Simulation summary

Calculations on F_{i} in Gd2S3-type yttrium(III) oxide (space group Pnma) with r2SCAN, against HSE06's band edges yield a donor depth below E_c of 2.79 eV, a deepest defect energy level (above the VBM or below the CBM, whichever is closer) of 1.52 eV and an acceptor ionisation energy (E_A − E_V) of 1.52 eV.
Calculations on CaLa2Se4 (space group I-42d) with QSGW yield a calculated band-gap energy of 3.29 eV.